First-principles data

a-In–Ga–Zn–O with cation ratio In:Ga:Zn = 3:1:1, O atom (bonded to 3 In and 1 Zn; 3.38 Å from the defect) at an O vacancy (charge 0; the missing O was bonded to 2 In and 2 Zn; nearest metals Zn at 1.6 Å, Zn at 1.8 Å, In at 1.8 Å, In at 2.5 Å and Zn at 3.7 Å) / LAK on r2SCAN geometries (remark: such values missed their lab check; a learned potential made the glass) / ¹⁷O NMR quadrupolar coupling parameter C_Q: -1.25 MHz
product complex of the gas-phase protolysis Co(EtCp)2 + HI → Co(EtCp)I + EtCpH, doublet; EtCpH: 1-ethylcyclopentadiene / ωB97X-D3(BJ) / S − S(separated reactants) at 298 K and 1 bar: -141.6 J/(mol K) / Hirshfeld fragment charge (first reactant): 0.22 e / α minus β electron population on the first reactant's atoms: 0.99
Pt at the Σ3 (111)[1-10] symmetric tilt grain boundary in bcc Mo, one solute atom per 0.69 nm² / DFT (PBEsol) (remark: the same calculation in r2SCAN missed its lab check) / ΔE_seg for the most stable segregation site, bulk Mo substitutional reference (negative = attractive): -1.34 eV
near-interfacial germanium vacancy in a SiO2/Si0.75Ge0.25 heterostructure ((001) orientation, Si0.75Ge0.25 strained to match Si), 2.1 Å into the Si0.75Ge0.25 from interface 1, at a site bonded to 1 Ge + 3 Si / hybrid DFT (HSE06) (remark: one site in one model; the defect moves or rebonds away from this site; includes a wider rearrangement of the stack; its rebonding leaves an atom further out short of a bond; this method missed its lab check) / thermodynamic charge-state transition energy (0/-1) from the valence band top of Si0.75Ge0.25: 0.45 eV / trap depth below the Si0.75Ge0.25 conduction band edge, 0/-1 transition: 0.46 eV / thermodynamic transition level (0/-1), energy below the conduction band minimum of amorphous SiO2: 3.28 eV
wet-etch step in which HCl in water breaks the Al-P bond of the AlP cluster model AlCl2(H2O)-PH2, 3 further explicit waters, etchant at 1 mol/L, its parts already together, a path on which the metal first binds the new group / ωB97M-V/SMD//B3LYP-D4 (remark: this method missed its lab check; the metal has fewer neighbors than in many solids, so may react far more easily than its film; the metal may hold too few waters; ωB97M-V's barriers on metals are below measured ones) / gas-phase electronic contribution to the activation free energy at 25 °C: 54.9 kJ/mol / continuum solvation contribution to ΔG‡ at 25 °C: -9.8 kJ/mol / ΔZPE term of the free-energy barrier ΔG‡ at 25 °C: 3.5 kJ/mol / thermal enthalpy term ΔH‡_therm of the Gibbs energy of activation at 25 °C: -2.4 kJ/mol / activation entropy term −TΔS‡ at 25 °C: 6.2 kJ/mol
Ta atom dissolved interstitially in amorphous Ti38B25N37, relaxed from the largest voids, mean over sites / DFT (r2SCAN) (remark: not checked against measurements; a learned potential made the glass; the glass settled further at some sites) / dissolution energy relative to bulk Ta: -0.21 eV
F-terminated Si(100)-(2×1), one F per dimer atom, etch step (*Si)CF3 + F(g) → *Si• + CF4(g) (F• breaking the last C-Si back bond, from the C side; once the site has reacted with 2 F2; C in place of the reacting Si atom), 1.18 nm² cell / r2SCAN+rVV10 (remark: not checked against measurements) / adsorption energy of the unreacted molecule (negative = exothermic): -0.19 eV / overall reaction energy, separated reactants to separated products: -3.17 eV
reaction Ir(MeCp)(chd)* → Ir(chd)* + (MeCp)* on Ir(111) precovered with 5.6 CO per nm², 1.61 nm² cell, chd: 1,3-cyclohexadiene / harmonic transition-state theory on optB88-vdW//rev-vdW-DF2 (remark: the same calculation in rev-vdW-DF2 missed its lab check on clean surfaces' barriers; includes a transfer of charge that depends on the cell, and is probably overstated; DFT didn't follow the whole path) / log10 of the forward rate constant in s⁻¹ at 200 °C: 3.8 / log10 of the forward rate constant in s⁻¹ at 300 °C: 5.3 / log10 of the forward rate constant in s⁻¹ at 400 °C: 6.4
amorphous SiO2 with an OH coverage of 4.1 nm⁻², etch step (*O)SiF3 + HF(g) → *OH + SiF4(g) (HF breaking the last Si-O back bond; once the site has reacted with 2 HF), at a site where one Si atom starts bonded to F at 1.56, F at 1.57, F at 1.57, O at 1.60 Å, 1.45 nm² cell / r2SCAN+rVV10 (remark: this method missed its lab check on barriers; a lower path may exist; one patch of a glass that a learned potential made; one site of one small amorphous model; the surface is metastable, as it has a lower form) / intrinsic activation energy (relative to the adsorbed reactant): 1.33 eV
H/4H-SiC(0001) at a coverage of one H on every surface Si site, etch step (*C)3Si• + IF5(g) → (*C)3SiF + IF4(g) (the dangling bond taking F from IF5), 0.98 nm² cell / HSE06-D3(BJ)//r2SCAN+rVV10 with a ωB97M-V cluster correction (remark: r2SCAN+rVV10 missed its lab check on barriers; no saddle was found; on the hexagonally stacked one of this polytype's two terraces; semilocal DFT tends to lower or remove radicals' barriers) / maximum energy increase from any state to any later state along the reaction path, counting desorption: 0.39 eV
chromium solute at the Σ11[1-10](113) symmetrical tilt grain boundary in face-centered cubic rhodium, one solute atom per 0.84 nm² / DFT (r2SCAN) (remark: only its sign was checked against measurements) / effect of solute on work of separation, per solute atom, Rice-Wang (positive = cohesion-enhancing, negative = embrittling), without solute rearrangement to other surface sites: 0.07 eV / areal change in separation energy caused by the solute, with no solute rearrangement to other sites on the fracture surface: 0.01 J/m²
bare Pnma-NiSi(010) (shortest cell edge along b), C atom (bonded to H and 2 C) of intact adsorbed Ru(EtCp)2, coverage 0.44 per nm² / r2SCAN ΔSCF on r2SCAN+rVV10 geometries (remark: not checked against measurements; the thin slab distorts; the surface is metastable, as it has a lower form; partly dissociated, with a bond stretched by over 18%) / ΔEB(C 1s) after adding the work function Φ of the adsorbate-free surface, relative to C bound to H, 2 C and Ru in gaseous (EtCp)2Ru (1.43, 1.43 and 2.18 Å from its non-H neighbors): -1.05 eV / initial-state part of the C 1s shift (relative to C bonded to H, 2 C and Ru in gaseous Ru(EtCp)2, 1.43, 1.43 and 2.18 Å from its heavy neighbours, after adding the adsorbate-free surface's work function): 0.77 eV / final-state (screening) part of the C 1s shift (relative to C bonded to H, 2 C and Ru in gaseous Ru(EtCp)2, 1.43, 1.43 and 2.18 Å from its heavy neighbours, after adding the adsorbate-free surface's work function): -1.82 eV
amorphous SiOCN with 11% H (modelled as Si40O40N18C10H14), reaction Si-C + HCl → Si-Cl + H-C of one molecule with one Si-C bond, at one 1.98 Å bond picked for a low transition state, with the attacked Si bonded to 3 O and 1 C, and the leaving C to 2 H and 2 Si at angles of 101°, 102° and 140° to the bond / transition-state theory on r2SCAN+rVV10 (remark: not checked against measurements; the glass is a bond-switching model; includes a lasting rearrangement of the glass; a higher saddle may lie on the way; no tunnelling or back reaction) / reaction rate per bond at 400 °C in equilibrium with a gas reservoir at 1 bar (log10 of the value in s⁻¹): 0.1 / reaction rate per bond at 900 °C in equilibrium with a gas reservoir at 1 bar (log10 of the value in s⁻¹): 2.9
zinc-blende AlAs (F-43m), Mn on Al's site, in its lowest form at each charge / hybrid DFT (HSE06) (remark: not checked against measurements) / defect level E(+1/0) − Ev, hydrostatic strain with ΔV/V₀ = -1.5%: 0.029 eV / defect level E(+1/0) − Ev, hydrostatic strain with ΔV/V₀ = +1.5%: 0.023 eV / charge transition level ε(+1/0) relative to the VBM at -2% biaxial strain in the (001) plane, most favorable defect orientation: 0.040 eV / ε(+1/0) − E_VBM for the lowest-energy orientation under [110] uniaxial stress at +1% strain: 0.018 eV
tetragonal SrTiO3 (I4/mcm), Al on Ti's site, net spin 2 μB at charge +1 and 1 μB at charge 0 / HISS (remark: one charge is never the lowest (negative U); depends on the cell's size; may include a distortion of the host itself; such values missed their lab check) / effective mode energy in charge state +1, one-dimensional +1/0 configuration coordinate: 37 meV / structural relaxation energy of the q = 0 state from the atomic positions of the q = +1 state: 1.44 eV / Huang–Rhys factor in charge state 0, starting from the geometry of charge state +1: 33 / effective mode energy in charge state 0, one-dimensional +1/0 configuration coordinate: 38 meV / FWHM at 0 K of the luminescence from electron capture by a centre of charge +1: 0.59 eV
amorphous Ga-Zn oxide (Ga:Zn = 2:1), Ga atom (bonded to 4 O; to 5 O without the defect; 2.37 Å from the defect) at interstitial H (charge +1; as a hydroxyl; nearest metals Ga at 2.3 Å, Ga at 2.4 Å, Ga at 2.6 Å, Zn at 2.6 Å and Zn at 3.0 Å) / DFT (r2SCAN) (remark: not checked against measurements; a learned potential made the glass; without the cell's charged background, about 0.2 eV higher per unit of positive charge; with the core hole its sign may differ) / initial-state gallium 1s core-electron binding energy minus its mean value in the film without defects: 0.22 eV / initial-state ΔBE(Ga 1s) vs. the same atom without the defect: 0.25 eV